compound & symmetry & system & functional & remark & surface energy [J/m²] \\
\hline
hexagonal BeKAs (11-22) surface & P6$_{3}$/mmc, no. 194 & - & r2SCAN+rVV10 & - & 0.7 \\
cubic AuAgLi$_{2}$ (331) surface & Fm-3m, no. 225 & - & DFT (PBEsol) & - & 0.9 \\
tetragonal Sc$_{2}$Mn$_{5}$S$_{8}$ (110) surface & I4/mmm, no. 139 & - & r2SCAN meta-GGA & - & 0.5 \\
tetragonal Pt$_{2}$OS (101) surface & P-4m2, no. 115 & - & r2SCAN meta-GGA & - & 1.2 \\
rhombohedral Te$_{3}$Se$_{3}$ (3-1-21) surface & R3, no. 146 & - & r2SCAN+rVV10 & - & 0.3 \\
trigonal La$_{2}$K$_{3}$O$_{4}$ (01-13) surface & P-3m1, no. 164 & - & r2SCAN meta-GGA & - & 0.4 \\
Zn3WN4 & P-43m & (110) surface & r2SCAN meta-GGA & - & 1.7 \\
tetragonal BeMgSi$_{2}$As$_{4}$ (103) surface & I-4, no. 82 & - & r2SCAN meta-GGA & may be polar & 0.9 \\
triclinic In$_{4}$CdAg$_{3}$ (20-1) surface & P1, no. 1 & - & r2SCAN+rVV10 & - & 0.8 \\
monoclinic TlSbP$_{2}$S$_{6}$ (100) surface & P2$_{1}$, no. 4 & - & r2SCAN meta-GGA & - & 0.1 \\
orthorhombic Cu$_{3}$PSe$_{2}$S$_{2}$ (010) surface & Pmn2$_{1}$, no. 31 & - & r2SCAN+rVV10 & - & 0.5 \\
triclinic Ti$_{4}$O$_{5}$N$_{2}$ (021) surface & P-1, no. 2 & - & r2SCAN meta-GGA & - & 1.1 \\
orthorhombic NiCo$_{2}$B (010) surface & Pnma, no. 62 & - & r2SCAN meta-GGA & - & 2.8 \\
cubic Zn$_{2}$CoTa (211) surface & Fm-3m, no. 225 & - & r2SCAN meta-GGA & perhaps lowered by a distortion & 1.2 \\
tetragonal NiLaC (101) surface & P4$_{2}$/mmc, no. 131 & without spin polarization & r2SCAN meta-GGA & - & 1.4 \\
cubic Fe$_{16}$MnTi$_{7}$Si$_{8}$ (111) surface & Fm-3m, no. 225 & - & r2SCAN meta-GGA & - & 2.8 \\
monoclinic Sn$_{2}$Ag$_{2}$Te$_{3}$ (21-1) surface & P2$_{1}$/c, no. 14 & - & r2SCAN+rVV10 & - & 0.3 \\
HfSnS3 & Pnma & (103) surface & r2SCAN+rVV10 & - & 0.3 \\
tetragonal Zn$_{4}$Pt (101) surface & I4/m, no. 87 & - & r2SCAN meta-GGA & - & 1.2 \\
trigonal SnBaTeO$_{6}$ (10-12) surface & P312, no. 149 & - & r2SCAN meta-GGA & may be polar & 0.9 \\
Rb4Hf4Ge3O16 & R3m & (10-11) surface & r2SCAN meta-GGA & - & 0.6 \\
monoclinic AgNaSe$_{2}$ (111) surface & C2/m, no. 12 & - & r2SCAN+rVV10 & - & 0.4 \\
pyrite-type RuSe$_{2}$ (100) surface & - & - & r2SCAN meta-GGA & - & 1.1 \\
rhombohedral V$_{3}$Bi$_{2}$Cs$_{3}$O$_{12}$ (10-17) surface & R3c, no. 161 & - & r2SCAN meta-GGA & perhaps lowered by a distortion & 0.2 \\